Simulation summary

β-tin (#141) was studied in r2SCAN, where its E_f equals 0.1 eV atom⁻¹. In the lab, Sn (grey, Fd-3m) shows a formation enthalpy of -2.1 kJ/mol (298 K).

Within PBEsol, BaTa2O3(AsO4)2 (R-3c) is found to have an E_f of -2.3 eV atom⁻¹.

tetragonal ordered LaOI0.25Cl0.75 (#99) was studied in r2SCAN+rVV10, where its E_f equals -3.5 eV atom⁻¹.

norbergite-type Al3BO6 was studied in BEEF-vdW, where its E_f equals -2.9 eV atom⁻¹.

La2SbCl2 (R-3m) was studied in vdW-DF3-opt2, where its E_f equals -1.9 eV atom⁻¹.

Within r2SCAN, orthorhombic Lu-Ni-In compound Lu2NiIn (#63) is found to have an E_f of -0.5 eV atom⁻¹.

Within r2SCAN, tetragonal sodium strontium antimonide NaSrSb (#129) is found to have an E_f of -1.0 eV atom⁻¹.

hcp metallic lead (#194) was studied in PBE, where its E_f equals 0.0 eV atom⁻¹.

Within r2SCAN+rVV10, orthorhombic lutetium gold oxide LuAuO4 (#65) is found to have an E_f of -1.5 eV atom⁻¹.

Within r2SCAN, YTa5Ru4 (P4/mmm) is found to have an E_f of -0.4 eV atom⁻¹.

tetragonal Ba-Pt-Hg compound BaPtHg (#129) was studied in r2SCAN, where its E_f equals -0.6 eV atom⁻¹.

Within r2SCAN, cubic Li-Mg-Ga compound LiMg2Ga (#225) is found to have an E_f of -0.2 eV atom⁻¹.

orthorhombic TlCl3 (thallium trichloride) (#63) was studied in r2SCAN+rVV10, where its E_f equals -0.9 eV atom⁻¹. When TlCl3 (monoclinic, C2/m) is measured, the formation enthalpy is -315 kJ/mol (298 K).

Within PBE, cubic K-Pt compound KPt2 (#227) is found to have an E_f of -0.2 eV atom⁻¹.

Within r2SCAN, hexagonal potassium lead bismuth fluoride KPbBiF6 (#174) is found to have an E_f of -2.7 eV atom⁻¹.

Within PBE, tetragonal calcium cobalt germanide CaCo2Ge2 (#139) (spin-paired calculation) is found to have an E_f of -0.5 eV atom⁻¹.

Ce2MoN3 (Immm) was studied in r2SCAN+rVV10, where its E_f equals -1.4 eV atom⁻¹.

Within PBE, rock-salt YSb (Fm-3m) is found to have an E_f of -1.2 eV atom⁻¹. When YSb (Fm-3m) is measured, the formation enthalpy is -50 kcal/mol (NaCl type).

Within r2SCAN+rVV10, tetragonal lithium cadmium selenide Li2CdSe2 (#115) is found to have an E_f of -1.1 eV atom⁻¹.

rhombohedral niobium osmium oxide Nb12Os4O (#155) (spin-paired calculation) was studied in r2SCAN, where its E_f equals -0.4 eV atom⁻¹.

tetragonal platinum silicide PtSi39 (#82) (spin-paired calculation) was studied in r2SCAN, where its E_f equals 0.0 eV atom⁻¹.

Within r2SCAN+rVV10, LiTh2Te3 (R3m) is found to have an E_f of -1.2 eV atom⁻¹.

Within r2SCAN, tetragonal lanthanum gallium silicide LaGaSi (#109) is found to have an E_f of -0.8 eV atom⁻¹.

C54 titanium digermanide was studied in r2SCAN, where its E_f equals -0.4 eV atom⁻¹.

Within r2SCAN+D4, trigonal protactinium telluride PaTe2 (#164) is found to have an E_f of -1.0 eV atom⁻¹.

tetragonal radium cobalt scandium oxide Ra3CoScO6 (#107) was studied in r2SCAN, where its E_f equals -2.6 eV atom⁻¹.

chalcopyrite LiGaTe2 (I-42d) was studied in r2SCAN+rVV10, where its E_f equals -0.7 eV atom⁻¹.

Within PBEsol, tetragonal Lu2Ba3O5Se (#123) is found to have an E_f of -3.0 eV atom⁻¹.

tetragonal MoAs (molybdenum monoarsenide) (#109) was studied in r2SCAN, where its E_f equals -0.2 eV atom⁻¹.

orthorhombic cadmium indium bromide CdInBr3 (#62) was studied in HSE06, where its E_f equals -0.9 eV atom⁻¹.

Within r2SCAN+rVV10, Ca3OsC (Pmmm) is found to have an E_f of 0.1 eV atom⁻¹.

tetragonal lanthanum scandium germanide La3Sc2Ge3 (#123) was studied in r2SCAN, where its E_f equals -0.8 eV atom⁻¹.